{"formula": "clean W(110) surface", "case": "Cl atom (bonded to 3 W of the surface) of reacted HfCp2Cl2 (split into C10H9ClHf (on W), H (on W) and Cl (on W)), adsorbed at an areal density of 0.88/nm²", "xc": "PBEsol ΔSCF on r2SCAN+rVV10 geometries", "remark": "not checked against measurements; other products may be lower", "core-level Cl 2p3/2 binding-energy shift (relative to Cl bonded to Hf in gaseous HfCp2Cl2, after adding the adsorbate-free surface's work function) [eV]": 0.41}
{"formula": "clean Ir(111) surface", "case": "Cl atom (in BCl2; bonded to B, and to Ir of the surface) of the adsorbed product of the step BCl3 → BCl2* + Cl*, adsorbed at an areal density of 0.98/nm²", "xc": "PBEsol ΔSCF on r2SCAN+rVV10 geometries", "remark": "not checked against measurements; the product may have lower forms", "chemical shift of the chlorine 2p3/2 binding energy relative to chlorine bonded to boron in BCl3 vapour, corrected by adding the work function of the adsorbate-free surface [eV]": -2.53}
{"formula": "pristine TiN (100) facet", "case": "Cl atom (bonded to Ti, and to Ti of the surface; one of 4 alike) of intact adsorbed TiCl4, adsorbed at an areal density of 0.86/nm²", "xc": "RPBE ΔSCF on r2SCAN+rVV10 geometries", "remark": "not checked against measurements", "chemical shift of the chlorine 2p3/2 binding energy relative to chlorine bonded to titanium in TiCl4 vapour, corrected by adding the work function of the adsorbate-free surface [eV]": -4.16}
{"formula": "pristine GaN (10-10) facet", "case": "Cl atom (in Cl2MoO2; bonded to Mo, and to Ga of the surface) of reacted MoO2Cl2 (split into ClMoO2 (on Ga and N) and Cl (on Ga)), adsorbed at an areal density of 1.01/nm²", "xc": "r2SCAN ΔSCF on r2SCAN+rVV10 geometries", "remark": "not checked against measurements; other products may be lower", "Cl 2p3/2 CLS vs. Mo-bonded Cl in gas-phase MoO2Cl2 [eV]": -2.64, "initial-state contribution to the chlorine 2p3/2 chemical shift from chlorine bonded to molybdenum in MoO2Cl2 vapour [eV]": -1.20, "core-hole screening part of the Cl 2p3/2 CLS relative to Cl bonded to Mo in an isolated MoO2Cl2 molecule [eV]": -1.44}
{"formula": "amorphous InGaZnO4 with a surface OH density of 6.9 nm⁻²", "case": "Cl atom (bonded to Zn; accepting 2 H bonds from O) of intact adsorbed ZnCl2, adsorbed at an areal density of 0.86/nm²", "xc": "r2SCAN ΔSCF on r2SCAN+rVV10 geometries", "remark": "not checked against measurements; one small patch, and a learned potential made the glass; the surface is metastable, as it has a lower form; a bond of the surface opens", "Cl 2p3/2 CLS vs. Zn-bonded Cl in gas-phase ZnCl2 [eV]": -2.40, "initial-state contribution to the chlorine 2p3/2 chemical shift from chlorine bonded to zinc in ZnCl2 vapour [eV]": -0.99, "core-hole screening part of the Cl 2p3/2 CLS relative to Cl bonded to Zn in an isolated ZnCl2 molecule [eV]": -1.41}
{"formula": "HfO2(001) (monoclinic, clean surface)", "case": "Cl atom (in BCl2; bonded to B, and to Hf of the surface) of reacted BCl3 (split into BCl2 (on Hf and O) and Cl (on Hf)), adsorbed at an areal density of 0.95/nm²", "xc": "PBEsol ΔSCF on r2SCAN+rVV10 geometries", "remark": "not checked against measurements; the surface is metastable, as it has a lower form; other products may be lower", "Cl 2p3/2 CLS vs. B-bonded Cl in gas-phase BCl3 [eV]": -1.66}
{"formula": "clean NiSi(010) surface (indexed in Pnma with b as the shortest axis)", "case": "Cl atom (in Cl4Si2; bonded to Si, and to Si of the surface) of reacted Si2Cl6 (split into Cl4Si2 (on Ni and Si) and 2 × Cl (on Si)), adsorbed at an areal density of 0.89/nm²", "xc": "PBEsol ΔSCF on r2SCAN+rVV10 geometries", "remark": "not checked against measurements; the thin slab distorts; the surface is metastable, as it has a lower form; other products may be lower", "chemical shift of the chlorine 2p3/2 binding energy relative to chlorine bonded to silicon in Si2Cl6 vapour, corrected by adding the work function of the adsorbate-free surface [eV]": -2.19}
{"formula": "bare (0001)-oriented β-Si3N4 surface", "case": "Cl atom (bonded to Al) of intact adsorbed AlCl3, adsorbed at an areal density of 0.67/nm²", "xc": "r2SCAN ΔSCF on r2SCAN+rVV10 geometries", "remark": "not checked against measurements; the surface is metastable, as it has a lower form; at best metastable, as a reacted form is lower", "Cl 2p3/2 CLS vs. Al-bonded Cl in gas-phase AlCl3 [eV]": -0.97, "initial-state contribution to the chlorine 2p3/2 chemical shift from chlorine bonded to aluminum in AlCl3 vapour [eV]": 0.16, "core-hole screening part of the Cl 2p3/2 CLS relative to Cl bonded to Al in an isolated AlCl3 molecule [eV]": -1.13}
{"formula": "pristine NiAl (110) facet", "case": "Cl atom (bonded to Si) of intact adsorbed SiH3Cl, adsorbed at an areal density of 1.08/nm²", "xc": "r2SCAN ΔSCF on r2SCAN+rVV10 geometries", "remark": "not checked against measurements; partly dissociated, with a bond stretched by over 18%; at best metastable, as a reacted form is lower", "chemical shift of the chlorine 2p3/2 binding energy relative to chlorine bonded to silicon in SiH3Cl vapour, corrected by adding the work function of the adsorbate-free surface [eV]": -2.41, "Cl 2p3/2 binding-energy shift excluding final-state relaxation, relative to Cl bound to Si in gaseous SiH3Cl and aligned to the vacuum level by adding the adsorbate-free work function [eV]": 0.34, "final-state term of ΔBE(Cl 2p3/2) vs. Cl bonded to Si in gas-phase SiH3Cl, after adding the work function Φ of the adsorbate-free surface [eV]": -2.75}
{"formula": "clean Ru(0001) surface", "case": "Cl atom (bonded to 3 Ru of the surface; one of 2 alike) of reacted SOCl2 (split into OS (on Ru) and 2 × Cl (on Ru)), adsorbed at an areal density of 0.99/nm²", "xc": "PBEsol ΔSCF on r2SCAN+rVV10 geometries", "remark": "not checked against measurements; other products may be lower", "chemical shift of the chlorine 2p3/2 binding energy relative to chlorine bonded to sulfur in SOCl2 vapour, corrected by adding the work function of the adsorbate-free surface [eV]": -2.30}
{"formula": "pristine RuAl (110) facet", "case": "Cl atom (bonded to Sn, and to Ru of the surface; Cl-Sn 2.73 Å, Cl-surface Ru 2.48 Å) of intact adsorbed SnCl4, adsorbed at an areal density of 1.00/nm²", "xc": "RPBE ΔSCF on r2SCAN+rVV10 geometries", "remark": "not checked against measurements; partly dissociated, with a bond stretched by over 18%; at best metastable, as a reacted form is lower", "chemical shift of the chlorine 2p3/2 binding energy relative to chlorine bonded to tin in SnCl4 vapour, corrected by adding the work function of the adsorbate-free surface [eV]": -3.61}
{"formula": "dried a-SiO2 with strained, exposed Si atoms and 1.4 free OH groups per nm²", "case": "Cl atom (bonded to Al; one of 3 alike) of intact adsorbed AlCl3, adsorbed at an areal density of 0.69/nm²", "xc": "r2SCAN ΔSCF on r2SCAN+rVV10 geometries", "remark": "not checked against measurements; one small patch, and a learned potential made the glass; the surface is metastable, as it has a lower form; at best metastable, as a reacted form is lower", "Cl 2p3/2 CLS vs. Al-bonded Cl in gas-phase AlCl3 [eV]": -1.89, "initial-state contribution to the chlorine 2p3/2 chemical shift from chlorine bonded to aluminum in AlCl3 vapour [eV]": -0.97, "core-hole screening part of the Cl 2p3/2 CLS relative to Cl bonded to Al in an isolated AlCl3 molecule [eV]": -0.92}
{"formula": "clean α-Al2O3(0001)", "case": "Cl atom (bonded to Ti, and to Al of the surface; Cl-Ti 2.66 Å, Cl-surface Al 2.21 Å; one of 2 alike) of intact adsorbed TiCl4, adsorbed at an areal density of 0.73/nm²", "xc": "r2SCAN ΔSCF on r2SCAN+rVV10 geometries", "remark": "not checked against measurements; partly dissociated, with a bond stretched by over 18%", "Cl 2p3/2 CLS vs. Ti-bonded Cl in gas-phase TiCl4 [eV]": -1.86, "initial-state contribution to the chlorine 2p3/2 chemical shift from chlorine bonded to titanium in TiCl4 vapour [eV]": -1.06, "core-hole screening part of the Cl 2p3/2 CLS relative to Cl bonded to Ti in an isolated TiCl4 molecule [eV]": -0.80}
{"formula": "clean Cu(111) surface", "case": "Cl atom (bonded to Hf) of intact adsorbed HfCp2Cl2, adsorbed at an areal density of 1.14/nm²", "xc": "RPBE ΔSCF on r2SCAN+rVV10 geometries", "remark": "not checked against measurements; the hole is probably overscreened in this small cell; a charge-transfer final state, so the main line may lie higher", "core-level Cl 2p3/2 binding-energy shift (relative to Cl bonded to Hf in gaseous HfCp2Cl2, after adding the adsorbate-free surface's work function) [eV]": -0.45}
{"formula": "hydroxylated bixbyite Y2O3(111), with 3.1 bridging OH per nm²", "case": "Cl atom (in ClMoO2; bonded to Mo) of the adsorbed product of the step O-H* + MoO2Cl2 → O-MoO2Cl* + HCl, coverage 0.52 per nm²", "xc": "HSE06 ΔSCF on r2SCAN+rVV10 geometries", "remark": "not checked against measurements; the product may have lower forms; less sure, as electrons probably drifted into a level that the hole pulls down", "Cl 2p3/2 CLS vs. Mo-bonded Cl in gas-phase MoO2Cl2 [eV]": -1.86}
{"formula": "hydroxylated wurtzite ZnO(0001) (5.6 bridging OH/nm²)", "case": "Cl atom (in ClMoO2; bonded to Mo, and to Zn of the surface) of the adsorbed product of the step O-H* + MoO2Cl2 → O-MoO2Cl* + HCl, adsorbed at an areal density of 0.92/nm²", "xc": "HSE06 ΔSCF on r2SCAN+rVV10 geometries", "remark": "not checked against measurements; the slab has an unscreened polarization field; the product may have lower forms", "Cl 2p3/2 CLS vs. Mo-bonded Cl in gas-phase MoO2Cl2 [eV]": -4.83}
{"formula": "clean Rh(111) surface", "case": "Cl atom (bonded to 3 Rh of the surface; one of 2 alike) of reacted InCl3 (split into ClIn (on Rh) and 2 × Cl (on Rh)), adsorbed at an areal density of 1.01/nm²", "xc": "RPBE ΔSCF on r2SCAN+rVV10 geometries", "remark": "not checked against measurements; other products may be lower", "chemical shift of the chlorine 2p3/2 binding energy relative to chlorine bonded to indium in InCl3 vapour, corrected by adding the work function of the adsorbate-free surface [eV]": -2.15}
{"formula": "dimerized (100) face of Si0.5Ge0.5, each dimer carrying OH on its silicon atom and H on its germanium atom, with the OH groups zigzagging from side to side along the row", "case": "Cl atom (in Cl3Hf; bonded to Hf; accepting an H bond from O; one of 3 alike) of the adsorbed product of the step O-H* + HfCl4 → O-HfCl3* + HCl, adsorbed at an areal density of 0.82/nm²", "xc": "PBEsol ΔSCF on r2SCAN+rVV10 geometries", "remark": "not checked against measurements; one random arrangement of the alloy; the product may have lower forms", "Cl 2p3/2 CLS vs. Hf-bonded Cl in gas-phase HfCl4 [eV]": -1.72}
{"formula": "O(2×1)/Mo(110) with threefold-hollow adsorption at θ_O = 0.5", "case": "Cl atom (bonded to Hf, and to 2 Mo of the surface) of intact adsorbed HfCl4, adsorbed at an areal density of 0.89/nm²", "xc": "r2SCAN ΔSCF on r2SCAN+rVV10 geometries", "remark": "not checked against measurements; at best metastable, as a reacted form is lower", "chemical shift of the chlorine 2p3/2 binding energy relative to chlorine bonded to hafnium in HfCl4 vapour, corrected by adding the work function of the adsorbate-free surface [eV]": -2.09, "Cl 2p3/2 binding-energy shift excluding final-state relaxation, relative to Cl bound to Hf in gaseous HfCl4 and aligned to the vacuum level by adding the adsorbate-free work function [eV]": 0.49, "final-state term of ΔBE(Cl 2p3/2) vs. Cl bonded to Hf in gas-phase HfCl4, after adding the work function Φ of the adsorbate-free surface [eV]": -2.58}
{"formula": "AlN(10-10), with one NH2 on each top Al and one H on each top N", "case": "Cl atom (in AlCl2; bonded to Al; accepting 3 H bonds from N; one of 2 alike) of the adsorbed product of the step N-H* + AlCl3 → N-AlCl2* + HCl, coverage 1.08 per nm²", "xc": "HSE06 ΔSCF on r2SCAN+rVV10 geometries", "remark": "not checked against measurements; the product may have lower forms", "Cl 2p3/2 CLS vs. Al-bonded Cl in gas-phase AlCl3 [eV]": -2.92}
{"formula": "clean Co(0001) surface", "case": "Cl atom (bonded to 3 Co of the surface) of the adsorbed product of the step HfCl4 → HfCl3* + Cl*, adsorbed at an areal density of 1.19/nm²", "xc": "r2SCAN ΔSCF on r2SCAN+rVV10 geometries", "remark": "not checked against measurements; the product may have lower forms", "chemical shift of the chlorine 2p3/2 binding energy relative to chlorine bonded to hafnium in HfCl4 vapour, corrected by adding the work function of the adsorbate-free surface [eV]": -2.47, "Cl 2p3/2 binding-energy shift excluding final-state relaxation, relative to Cl bound to Hf in gaseous HfCl4 and aligned to the vacuum level by adding the adsorbate-free work function [eV]": 0.46, "final-state term of ΔBE(Cl 2p3/2) vs. Cl bonded to Hf in gas-phase HfCl4, after adding the work function Φ of the adsorbate-free surface [eV]": -2.93}
{"formula": "CoSi2(111) without adsorbates, its outer trilayer consisting of one Co plane between two Si planes", "case": "Cl atom (bonded to Ta; Cl-Ta 2.28 Å; one of 2 alike) of intact adsorbed TaCl5, adsorbed at an areal density of 0.91/nm²", "xc": "r2SCAN ΔSCF on r2SCAN+rVV10 geometries", "remark": "not checked against measurements; at best metastable, as a reacted form is lower", "Cl 2p3/2 BE shift (adsorbate-free surface's work function added, ref. Ta-bound Cl in TaCl5 gas, 2.32 Å from its non-H neighbor) [eV]": -1.81, "initial-state part of the Cl 2p3/2 shift (relative to Cl bonded to Ta in gaseous TaCl5, 2.32 Å from its heavy neighbour, after adding the adsorbate-free surface's work function) [eV]": 0.40, "final-state (screening) part of the Cl 2p3/2 shift (relative to Cl bonded to Ta in gaseous TaCl5, 2.32 Å from its heavy neighbour, after adding the adsorbate-free surface's work function) [eV]": -2.21}
{"formula": "Si(111):F with a single F on every topmost Si atom", "case": "Cl atom (bonded to Si of the surface) of reacted HfCl4 (split into Cl3FHf (with F from the slab, on F) and Cl (on Si)), adsorbed at an areal density of 0.87/nm²", "xc": "HSE06 ΔSCF on r2SCAN+rVV10 geometries", "remark": "not checked against measurements; an idealized termination; other products may be lower", "Cl 2p3/2 CLS vs. Hf-bonded Cl in gas-phase HfCl4 [eV]": -0.76}